{"formula": "amorphous SiO₂ surface bearing 4.1 OH groups per nm²", "case": "reaction O-H* + HfCp(NMe2)3 → O-Hf(C5H5)(NMe2)2* + HNMe2 (HfCp(NMe2)3 = (cyclopentadienyl)tris(dimethylamido)hafnium) at a full inhibitor layer of pivalic acid (bound by tBuCOOH + OH* → C5H9O2* + H2O; 2.8 per nm²), A = 1.45 nm², P = 10 Pa", "xc": "transition-state theory on HSE06-D3(BJ)//r²SCAN+rVV10", "remark": "not checked against measurements; a spectator ligand has slipped on or left its metal; one patch of a glass that a learned potential made; the slab has a lower form; with estimated vibrations", "Arrhenius activation energy Ea with the adsorbed state as initial state, T = 250 °C [eV]": 1.62, "decadic logarithm of the rate coefficient in s⁻¹ for reaction out of the adsorbed state at 250 °C": -6.5, "log10 of the rate constant of the reverse reaction in s⁻¹ at 250 °C": 9.5, "log10 of the reactive sticking coefficient at 250 °C": -17.5}
{"formula": "wurtzite ZnO with Mg on 50% of the cation sites", "case": "(0001) film at +3% biaxial strain, one quasi-random Zn24Mg24O48 cell, uniform polarization reversal through the layered hexagonal structure", "xc": "HSE06 on r²SCAN+rVV10 geometries", "calculated band-gap energy (at the transition state) [eV]": 3.76}
{"formula": "the reaction Al(N(CH3)2)* → Al* + N(CH3)2* on Al/Sc-terminated Al3Sc(111)", "xc": "optB88-vdW//rev-vdW-DF2", "remark": "this method puts whole depositions too far uphill", "reaction energy at infinite separation of the adsorbed species [eV]": -0.01}
{"formula": "D022 VNi3", "sg": "I4/mmm", "xc": "r²SCAN + Boltzmann transport", "remark": "this method missed its lab check", "electrical resistivity due to phonon scattering at 673 K, current along a [μΩ·cm]": 35.1, "c-axis phonon-limited resistivity at 673 K [μΩ·cm]": 33.3, "directionally averaged electron-phonon resistivity at 673 K [μΩ·cm]": 34.5}
{"formula": "*Ta(CH₃O)₅ → *Ta(CH₃O)₄ + *CH₃O on the Si-terminated (101̄2) facet of TaSi₂", "xc": "harmonic transition-state theory on r²SCAN+rVV10//rev-vdW-DF2", "remark": "the same calculation in rev-vdW-DF2 missed its lab check on barriers", "decadic logarithm of the forward rate coefficient in s⁻¹ at 200 °C": 11.9, "decadic logarithm of the forward rate coefficient in s⁻¹ at 300 °C": 11.9, "decadic logarithm of the forward rate coefficient in s⁻¹ at 400 °C": 11.9, "log10 of the reverse rate constant in s⁻¹ at 300 °C, per site at unit coverages": 2.5, "log₁₀ of the surface reaction probability per collision from the gas phase at 300 °C": 0.0}
{"formula": "single Na atom on free-standing graphene with an O-doped divacancy (4 rim C atoms replaced by O)", "xc": "r²SCAN+rVV10", "remark": "this method missed its lab check", "adsorption energy at the most stable site, relative to the isolated atom (positive = bound) [eV]": 1.82, "ΔETS for atom permeation, referenced to the gas-phase atom [eV]": -0.85, "energy of the Na atom at its global minimum site, bulk Na as reference [eV]": -0.68, "transition-state energy of through-layer migration, bulk sodium as reference [eV]": 0.28, "most favorable site energy, adatom on the perfect sheet as reference [eV]": -0.89, "ΔETS for passing through the sheet (ref. adatom on pristine sheet) [eV]": 0.08}
{"formula": "organosilicate glass (SiCOH) with one methyl group to each Si (modelled as Si22C22O33H66)", "case": "reaction Si-CH3 + H2 → Si-H + CH4 of one molecule with one Si-CH3 bond, at one 1.84 Å bond picked as typical, with the attacked Si bonded to 3 O and 1 C, and the leaving C to 3 H and 1 Si at angles of 110°, 111° and 113° to the bond", "xc": "r²SCAN+rVV10", "remark": "not checked against measurements; the glass is a bond-switching model", "energy of the pre-reaction complex relative to the gas-phase molecule and the bare glass [eV]": -0.01}
{"formula": "3C-SiC:Sb (F-43m, [Sb] = 1.5×10²¹ cm⁻³, 3.12% of Si sites)", "case": "periodic dopants in charge state q = 0, undoped lattice parameters from r2SCAN, w/o SOC", "xc": "HSE06 on r²SCAN geometries", "remark": "not checked against measurements", "carrier group velocity at the Fermi surface divided by that of the pristine host band, corrected for the array's zone folding": 1, "Bloch spectral weight of the unfolded band at the Fermi level EF [%]": 99, "projection of the band onto Sb atoms at the Fermi surface [%]": 8.2, "host band weight on the substitution site before doping (at the Fermi surface) [%]": 2.2}
{"formula": "Bi-doped Si₃Ge (P-4m2, 1.5×10²¹ cm⁻³, 4.17% of Si sites substituted)", "case": "ordered alloy, periodic array of neutral dopants, site beside 2 Si and 2 Ge, at the undoped r2SCAN lattice, site symmetry mm2", "xc": "r²SCAN", "remark": "not checked against measurements; another form is close in energy, and other methods may prefer it", "(EF − E_CBM)_SOC − (EF − E_CBM)_noSOC for the rigid-band pristine host with the same number of electrons [eV]": 0.000}
{"formula": "amorphous Al₂O₃ surface bearing 7.2 OH groups per nm²", "case": "reaction Mo(cht)(CO)3 → Mo(cht)(CO)2* + CO (Mo(cht)(CO)3 = tricarbonyl(cycloheptatriene)molybdenum) at a full inhibitor layer of butylphosphonic acid (bound by BuPO3H2 + OH* → PC4H10O3* + H2O; 5.4 per nm²), A = 1.11 nm², P = 10 Pa", "xc": "transition-state theory on rev-vdW-DF2//r²SCAN+rVV10", "remark": "not checked against measurements; from a constrained structure, not a true saddle; one patch of a glass that a learned potential made; the final products' energy is unknown; the reference layer relaxed to a lower form; the slab has a lower form; with estimated vibrations", "log₁₀ of the net reaction rate per surface site (s⁻¹) at 150 °C, side reactions ignored": -162.0, "log₁₀ of the net reaction rate per surface site (s⁻¹) at 250 °C, side reactions ignored": -131.5, "log₁₀ of the net reaction rate per surface site (s⁻¹) at 350 °C, side reactions ignored": -110.7}
{"formula": "amorphous Ta₂O₅ with 4.7 OH groups per square nanometer", "case": "reaction O-H* + TaCl5 → O-TaCl4* + HCl (first ligand exchange), 1.27 nm² slab cell", "xc": "r²SCAN+rVV10", "remark": "not checked against measurements; one patch of a glass that a learned potential made; other bonds change too", "E_ads before reaction (negative = bound) [eV]": -2.54, "E_rxn (separated products vs. separated reactants) [eV]": -1.46, "ΔE_rxn from the separated reactants to the adsorbed products, prior to desorption [eV]": -1.98, "E_des of the gaseous product [eV]": 0.52}
{"formula": "α-quartz GeO₂", "sg": "No. 152", "case": "substitutional As impurity at the O site", "xc": "G0W0 from r²SCAN + r²SCAN relaxation energies", "remark": "the host's gap may be too narrow; not converged with the cell's size; not checked against measurements", "charge-state transition level (-1/0) referenced to the VBM [eV]": 5.12}
{"formula": "hexagonal AlN", "sg": "No. 186", "case": "1/3[1̄21̄0](101̄0) slip, slip between atomic layers 1.78 Å apart, 2% in-plane biaxial compression", "xc": "r²SCAN", "magnitude of the slip displacement vector [Å]": 3.045}
{"formula": "a-Si₃N₄ with 4.3 NH₂/nm² and 4.3 NH/nm²", "case": "etch step (*N)2(*NH)Si(NH2) + HF(g) → (*N)2(*NH)SiF + NH3(g) (HF replacing NH2), Si site with initial Si-N bond lengths of 1.71, 1.71, 1.81 and 1.85 Å, cleavage of the 1.71 Å bond, 1.16 nm² surface cell", "xc": "rev-vdW-DF2//r²SCAN+rVV10", "remark": "r2SCAN+rVV10 missed its lab check on barriers; its edge-sharing tetrahedra may be unusually reactive; one patch of a glass that a learned potential made; one site of one small amorphous model; other bonds change too; the surface is metastable, as it has a lower form", "activation barrier (from an intermediate) [eV]": 0.87, "relative TS energy (separated reactants = 0) [eV]": 0.11, "reverse activation energy from an intermediate [eV]": 1.87, "overall Ea (max. rise from any state to a later one, incl. desorption) [eV]": 0.88}
{"formula": "rutile TiO2", "sg": "P42/mnm", "case": "interstitial H, charge 0, spin 1/2, about C1 symmetry, nucleus: O with 3 Ti at 1.89 to 2.05 Å, 2.05 Å from the atom with the most spin", "xc": "DD-PBE0 on HSE06 geometries", "remark": "the sign means little, as η is near 1", "¹⁷O nuclear quadrupole coupling e²Qq/h [MHz]": 1.31}
{"formula": "amorphous hydrogenated silicon carbonitride (a-SiCN:H) containing 39 at.% hydrogen (Si₃₆N₂₂C₂₈H₅₄ model)", "case": "one HCl molecule, at rest in the deepest energy well of a single cell, centered 2.69 Å from the closest atom of the undisturbed matrix, with a closest H–H contact of 1.48 Å", "xc": "r²SCAN+rVV10", "remark": "the glass is a bond-switching model; for the intact gas, which may also react with the glass", "q_Bader(molecule) [e]": -0.05, "guest molecule bond length [Å]": 1.314, "largest atomic displacement u_max (glass atoms only) [Å]": 0.36, "glass-network distortion energy ΔE_dist [eV]": 0.04}